crystal	space group	system	theory	remark	result
Li3LaBi2	P-3m1	electrons	r2SCAN + SOC	The undoped crystal's own electrons and holes change the coefficient by 10 μV/K or more up to 10¹⁹ per cm³ at 300 K, up to 10²⁰ at 600 K and up to 10²⁰ at 900 K, and the second set's often at heavier doping and lower temperature too. Those values hang on the overlap, and on giving electrons and holes the same relaxation time. r2SCAN can close a real gap. HSE06 gives these bands no gap	peak relaxation-time-normalized power factor at 300 K 11 ×10¹⁰ W/(m K² s); peak relaxation-time-normalized power factor at 600 K 35 ×10¹⁰ W/(m K² s); peak relaxation-time-normalized power factor at 900 K 61 ×10¹⁰ W/(m K² s)
TaSeO<sub>5</sub>	No. 1	negative charge carriers (e⁻)	r2SCAN + SOC	-	peak relaxation-time-normalized power factor at 300 K 7.8 ×10¹⁰ W/(m K² s); peak relaxation-time-normalized power factor at 600 K 17 ×10¹⁰ W/(m K² s); peak relaxation-time-normalized power factor at 900 K 21 ×10¹⁰ W/(m K² s)
BaHf(PO<sub>4</sub>)<sub>2</sub>	No. 164	negative charge carriers (e⁻)	r2SCAN + SOC	-	peak relaxation-time-normalized power factor at 300 K 3.9 ×10¹⁰ W/(m K² s); peak relaxation-time-normalized power factor at 600 K 10 ×10¹⁰ W/(m K² s); peak relaxation-time-normalized power factor at 900 K 16 ×10¹⁰ W/(m K² s)
CuGaSiSe<sub>4</sub>	No. 82	negative charge carriers (e⁻)	HSE06 + SOC	-	peak relaxation-time-normalized power factor at 300 K 6.7 ×10¹⁰ W/(m K² s); peak relaxation-time-normalized power factor at 600 K 24 ×10¹⁰ W/(m K² s); peak relaxation-time-normalized power factor at 900 K 44 ×10¹⁰ W/(m K² s)
SrLaAgSeS<sub>2</sub>	No. 63	hole-type charge carriers	HSE06 + SOC	-	peak relaxation-time-normalized power factor at 300 K 7.9 ×10¹⁰ W/(m K² s); peak relaxation-time-normalized power factor at 600 K 20 ×10¹⁰ W/(m K² s); peak relaxation-time-normalized power factor at 900 K 31 ×10¹⁰ W/(m K² s)
scandium(III) telluride	No. 148	negative charge carriers (e⁻)	HSE06 + SOC	-	peak relaxation-time-normalized power factor at 300 K 26 ×10¹⁰ W/(m K² s); peak relaxation-time-normalized power factor at 600 K 37 ×10¹⁰ W/(m K² s); peak relaxation-time-normalized power factor at 900 K 43 ×10¹⁰ W/(m K² s)
tin(II) phosphite	No. 9	negative charge carriers (e⁻)	r2SCAN + SOC	-	peak relaxation-time-normalized power factor at 300 K 16 ×10¹⁰ W/(m K² s); peak relaxation-time-normalized power factor at 600 K 37 ×10¹⁰ W/(m K² s); peak relaxation-time-normalized power factor at 900 K 52 ×10¹⁰ W/(m K² s)
Cu<sub>2</sub>HgGeTeSe<sub>3</sub>	No. 8	negative charge carriers (e⁻)	HSE06 + SOC	-	peak relaxation-time-normalized power factor at 300 K 2.2 ×10¹⁰ W/(m K² s); peak relaxation-time-normalized power factor at 600 K 8.1 ×10¹⁰ W/(m K² s); peak relaxation-time-normalized power factor at 900 K 17 ×10¹⁰ W/(m K² s)
Ba<sub>2</sub>InO<sub>3</sub>Cl	No. 129	negative charge carriers (e⁻)	HSE06 + SOC	-	(S²σ/τ)_max at T = 600 K subject to abs(S) ≥ 100 μV/K 8.1 ×10¹⁰ W/(m K² s)
LiY<sub>3</sub>Si<sub>2</sub>O<sub>8</sub>F<sub>2</sub>	No. 15	negative charge carriers (e⁻)	r2SCAN + SOC	-	peak relaxation-time-normalized power factor at 300 K 3.1 ×10¹⁰ W/(m K² s); peak relaxation-time-normalized power factor at 600 K 6.6 ×10¹⁰ W/(m K² s); peak relaxation-time-normalized power factor at 900 K 8.9 ×10¹⁰ W/(m K² s)
YGaI	No. 164	negative charge carriers (e⁻)	HSE06 + SOC	-	peak relaxation-time-normalized power factor at 300 K 8.7 ×10¹⁰ W/(m K² s); peak relaxation-time-normalized power factor at 600 K 21 ×10¹⁰ W/(m K² s); peak relaxation-time-normalized power factor at 900 K 33 ×10¹⁰ W/(m K² s)
antiperovskite Rb<sub>3</sub>OBr	-	hole-type charge carriers	HSE06 + SOC	-	peak relaxation-time-normalized power factor at 300 K 46 ×10¹⁰ W/(m K² s); peak relaxation-time-normalized power factor at 600 K 93 ×10¹⁰ W/(m K² s); peak relaxation-time-normalized power factor at 900 K 120 ×10¹⁰ W/(m K² s)
ordered CdSn<sub>0.5</sub>Si<sub>0.5</sub>P<sub>2</sub>	No. 82	negative charge carriers (e⁻)	HSE06 + SOC	-	(S²σ/τ)_max at T = 300 K subject to abs(S) ≥ 100 μV/K 2.0 ×10¹⁰ W/(m K² s); (S²σ/τ)_max at T = 600 K subject to abs(S) ≥ 100 μV/K 37 ×10¹⁰ W/(m K² s)
double perovskite NaLaMgTeO<sub>6</sub>	-	hole-type charge carriers	r2SCAN + SOC	-	peak relaxation-time-normalized power factor at 300 K 21 ×10¹⁰ W/(m K² s); peak relaxation-time-normalized power factor at 600 K 33 ×10¹⁰ W/(m K² s); peak relaxation-time-normalized power factor at 900 K 36 ×10¹⁰ W/(m K² s)
AgRhF<sub>4</sub>	No. 14	negative charge carriers (e⁻)	r2SCAN + SOC	The undoped crystal's own electrons and holes change the coefficient by 10 μV/K or more up to 10¹⁸ per cm³ at 600 K and up to 10¹⁹ at 900 K, and the second set's often at heavier doping and lower temperature too. Those values hang on the gap, and on giving electrons and holes the same relaxation time. r2SCAN usually makes a gap too narrow. HSE06 gives these bands a gap of 2.27 eV	peak relaxation-time-normalized power factor at 300 K 9.9 ×10¹⁰ W/(m K² s); peak relaxation-time-normalized power factor at 600 K 22 ×10¹⁰ W/(m K² s); peak relaxation-time-normalized power factor at 900 K 31 ×10¹⁰ W/(m K² s)
LaGaF<sub>6</sub>	No. 225	negative charge carriers (e⁻)	r2SCAN + SOC	The electrons are so heavy that they may hop rather than move in bands, which the calculation assumes	peak relaxation-time-normalized power factor at 300 K 0.24 ×10¹⁰ W/(m K² s); peak relaxation-time-normalized power factor at 600 K 0.24 ×10¹⁰ W/(m K² s); peak relaxation-time-normalized power factor at 900 K 0.35 ×10¹⁰ W/(m K² s)
PtSnO<sub>4</sub>	No. 109	negative charge carriers (e⁻)	HSE06 + SOC	-	peak relaxation-time-normalized power factor at 300 K 9.7 ×10¹⁰ W/(m K² s); peak relaxation-time-normalized power factor at 600 K 27 ×10¹⁰ W/(m K² s); peak relaxation-time-normalized power factor at 900 K 41 ×10¹⁰ W/(m K² s)
Ag₂HgSSnTe₃	Cm, No. 8	electron carriers	HSE06 + SOC	-	(S²σ/τ)_max at T = 300 K subject to abs(S) ≥ 100 μV/K 1.1 ×10¹⁰ W/(m K² s); (S²σ/τ)_max at T = 600 K subject to abs(S) ≥ 100 μV/K 8.8 ×10¹⁰ W/(m K² s); (S²σ/τ)_max at T = 900 K subject to abs(S) ≥ 100 μV/K 23 ×10¹⁰ W/(m K² s)
LiPrGe	No. 189	negative charge carriers (e⁻)	DFT-HSE06	-	peak relaxation-time-normalized power factor at 600 K 10 ×10¹⁰ W/(m K² s); peak relaxation-time-normalized power factor at 900 K 14 ×10¹⁰ W/(m K² s)
NaLaMgWO6	C2/m	holes	r2SCAN + SOC	-	peak relaxation-time-normalized power factor at 300 K 14 ×10¹⁰ W/(m K² s); peak relaxation-time-normalized power factor at 600 K 18 ×10¹⁰ W/(m K² s); peak relaxation-time-normalized power factor at 900 K 22 ×10¹⁰ W/(m K² s)
Sr<sub>2</sub>LaTaO<sub>6</sub>	No. 14	negative charge carriers (e⁻)	HSE06 + SOC	-	peak relaxation-time-normalized power factor at 300 K 14 ×10¹⁰ W/(m K² s); peak relaxation-time-normalized power factor at 600 K 35 ×10¹⁰ W/(m K² s); peak relaxation-time-normalized power factor at 900 K 53 ×10¹⁰ W/(m K² s)
PbFCl-type strontium fluorobromide	-	hole-type charge carriers	r2SCAN + SOC	-	peak relaxation-time-normalized power factor at 300 K 8.1 ×10¹⁰ W/(m K² s); peak relaxation-time-normalized power factor at 600 K 19 ×10¹⁰ W/(m K² s); peak relaxation-time-normalized power factor at 900 K 25 ×10¹⁰ W/(m K² s)
ZnIn<sub>2</sub>SeS<sub>3</sub>	No. 10	hole-type charge carriers	r2SCAN + SOC	-	(S²σ/τ)_max at T = 300 K subject to abs(S) ≥ 100 μV/K 6.0 ×10¹⁰ W/(m K² s)
ordered Hf<sub>0.5</sub>Zr<sub>0.5</sub>O<sub>2</sub>	No. 14	negative charge carriers (e⁻)	r2SCAN + SOC	-	peak relaxation-time-normalized power factor at 300 K 29 ×10¹⁰ W/(m K² s); peak relaxation-time-normalized power factor at 600 K 77 ×10¹⁰ W/(m K² s); peak relaxation-time-normalized power factor at 900 K 110 ×10¹⁰ W/(m K² s)
brannerite-type magnesium metavanadate	No. 12	negative charge carriers (e⁻)	r2SCAN + SOC	-	peak relaxation-time-normalized power factor at 300 K 25 ×10¹⁰ W/(m K² s); peak relaxation-time-normalized power factor at 600 K 42 ×10¹⁰ W/(m K² s); peak relaxation-time-normalized power factor at 900 K 48 ×10¹⁰ W/(m K² s)
AgAlSiS<sub>4</sub>	No. 82	negative charge carriers (e⁻)	r2SCAN + SOC	-	peak relaxation-time-normalized power factor at 300 K 14 ×10¹⁰ W/(m K² s); peak relaxation-time-normalized power factor at 600 K 35 ×10¹⁰ W/(m K² s); peak relaxation-time-normalized power factor at 900 K 54 ×10¹⁰ W/(m K² s)
strontium titanate	No. 99	negative charge carriers (e⁻)	r2SCAN + SOC	-	peak relaxation-time-normalized power factor at 300 K 21 ×10¹⁰ W/(m K² s); peak relaxation-time-normalized power factor at 600 K 60 ×10¹⁰ W/(m K² s); peak relaxation-time-normalized power factor at 900 K 96 ×10¹⁰ W/(m K² s)
Sr<sub>5</sub>Bi<sub>2</sub>O<sub>2</sub>	No. 123	hole-type charge carriers	r2SCAN + SOC	The undoped crystal's own electrons and holes change the coefficient by 10 μV/K or more up to 10¹⁸ per cm³ at 600 K and up to 10¹⁹ at 900 K, and the second set's often at heavier doping and lower temperature too. Those values hang on the gap, and on giving electrons and holes the same relaxation time. r2SCAN usually makes a gap too narrow. HSE06 gives these bands a gap of 0.63 eV	peak relaxation-time-normalized power factor at 300 K 3.2 ×10¹⁰ W/(m K² s); peak relaxation-time-normalized power factor at 600 K 10 ×10¹⁰ W/(m K² s); peak relaxation-time-normalized power factor at 900 K 18 ×10¹⁰ W/(m K² s)
YMgCuP2	P3m1	electrons	HSE06 + SOC	-	(S²σ/τ)_max at T = 600 K subject to abs(S) ≥ 100 μV/K 41 ×10¹⁰ W/(m K² s)
SrYAgTe<sub>2</sub>Se	No. 63	hole-type charge carriers	r2SCAN + SOC	The undoped crystal's own electrons and holes change the coefficient by 10 μV/K or more up to 10¹⁸ per cm³ at 900 K, and the second set's often at heavier doping and lower temperature too. Those values hang on the gap, and on giving electrons and holes the same relaxation time. r2SCAN usually makes a gap too narrow. HSE06 gives these bands a gap of 1.37 eV	peak relaxation-time-normalized power factor at 300 K 5.0 ×10¹⁰ W/(m K² s); peak relaxation-time-normalized power factor at 600 K 14 ×10¹⁰ W/(m K² s); peak relaxation-time-normalized power factor at 900 K 24 ×10¹⁰ W/(m K² s)
Zr(AsO4)F	C2/m	electrons	r2SCAN + SOC	-	peak relaxation-time-normalized power factor at 300 K 18 ×10¹⁰ W/(m K² s); peak relaxation-time-normalized power factor at 600 K 29 ×10¹⁰ W/(m K² s); peak relaxation-time-normalized power factor at 900 K 34 ×10¹⁰ W/(m K² s)
ordered YAgTe<sub>0.5</sub>Se<sub>1.5</sub>	No. 8	negative charge carriers (e⁻)	r2SCAN + SOC	-	(S²σ/τ)_max at T = 300 K subject to abs(S) ≥ 100 μV/K 3.7 ×10¹⁰ W/(m K² s); (S²σ/τ)_max at T = 600 K subject to abs(S) ≥ 100 μV/K 14 ×10¹⁰ W/(m K² s)